DFT results

The (100) face of Ir<sub>3</sub>Rh (I4/mmm) (7.6 Å thick film) was studied in BEEF-vdW (remark: doubtful: it includes the strain energy of another functional's geometry), where its γ<sub>surf</sub> equals 2.8 J/m2.
The (001) face of IrLi<sub>4</sub>O<sub>5</sub> (I4/m) (7.8 Å thick film) was studied in MACE-MPA-0 (machine-learned potential), where its γ<sub>surf</sub> equals 0.6 J/m2.
The (100) face of O<sub>3</sub>Sr (Aea2) (11.7 Å thick film) was studied in GGA-PBEsol, where its γ<sub>surf</sub> equals 0.5 J/m2.
The (101) surface of W4Ir5Zn (P4/mmm) (11.0 Å film) was studied in MACE-MPA-0 (machine-learned potential), where its γ<sub>surf</sub> equals 2.8 J/m2.